Within MACE-MPA-0 (machine-learned potential), IrPt2NiSi4 [Pm] is found to have a bulk modulus K of 183 GPa.

tetragonal FeCoPt3Ni3 [P-4m2, tetragonal] was studied in SevenNet-l3i5 (machine-learned potential), where its bulk modulus K equals 264 GPa.

hexagonal InGaS3 [P63/mmc, hexagonal] was studied in PET-OMAD-S (machine-learned potential), where its bulk modulus K equals 76 GPa.

Within SevenNet-0 (machine-learned potential), Sc4YN5 [Immm] is found to have a bulk modulus K of 196 GPa.

InN [P63/mmc] was studied in GFN1-xTB (tight binding), where its bulk modulus K equals 108 GPa. In the lab, InN (wurtzite, P63mc) shows a bulk modulus of 125 GPa (X-ray diffraction).

Within DFT-PBEsol, tetragonal Zr2AgNi [P4/mmm, tetragonal] is found to have a bulk modulus K of 124 GPa.

Within MACE-MPA-0 (machine-learned potential), orthorhombic Hf4TiC5 [Immm, orthorhombic] is found to have a bulk modulus K of 270 GPa.

Within DFT-PBE, rock-salt PbTe [Fm-3m, cubic] is found to have a bulk modulus K of 39 GPa. Experimentally, it has a bulk modulus of 39.76 GPa (NaCl-type, 298 K, adiabatic).

NbMoRuCo [Pmmm] was studied in MACE-MPA-0 (machine-learned potential), where its bulk modulus K equals 225 GPa.

tetragonal GaBSb2 [P-4m2, tetragonal] was studied in DFT (r2SCAN), where its bulk modulus K equals 72 GPa.

Within rev-vdW-DF2, hexagonal WMoTe4 [P-6m2, hexagonal] is found to have a bulk modulus K of 39 GPa.

cubic HfSe2 [Pa-3, cubic] was studied in PBE+D3(BJ), where its bulk modulus K equals 92 GPa.

monoclinic Ti7NiSi8 [Cm, monoclinic] was studied in MACE-MPA-0 (machine-learned potential), where its bulk modulus K equals 139 GPa.

Within MACE-MPA-0 (machine-learned potential), monoclinic Sn2Pb4Se3Te3 [Cm, monoclinic] is found to have a bulk modulus K of 29 GPa.

Within PET-OMat-S (machine-learned potential), orthorhombic Nb3Al5 [Pmmm, orthorhombic] is found to have a bulk modulus K of 132 GPa.

Within SevenNet-l3i5 (machine-learned potential), trigonal LaTiBiO6 [P312, trigonal] is found to have a bulk modulus K of 117 GPa.

Within DFT (r2SCAN), cubic perovskite PbSnO3 [Pm-3m, cubic] is found to have a bulk modulus K of 171 GPa.

Within PET-MAD-S 1.6 (machine-learned potential), trigonal CdZnSSe [P3m1, trigonal] is found to have a bulk modulus K of 60 GPa.

Within DFT (LDA), orthorhombic In3PAs2 [Imm2, orthorhombic] is found to have a bulk modulus K of 63 GPa.

monoclinic CoMn3Te4 [C2/m, monoclinic] was studied in MACE-MPA-0 (machine-learned potential), where its bulk modulus K equals 40 GPa.

AgCuAl4 [Cmmm] was studied in PET-OMat-S (machine-learned potential), where its bulk modulus K equals 78 GPa.

VFeSb [F-43m] (on the lattice of NbFeSb) was studied in DFT-PBEsol, where its bulk modulus K equals 118 GPa.

monoclinic Pb6HgZnTe8 [P2/m, monoclinic] was studied in GFN1-xTB (tight binding), where its bulk modulus K equals 82 GPa.

Within SevenNet-0 (machine-learned potential), orthorhombic ZrNbMn [Imma, orthorhombic] (remark: doubtful: it relaxed to a cell whose proportions differ from the given one's by over 8%) is found to have a bulk modulus K of 164 GPa.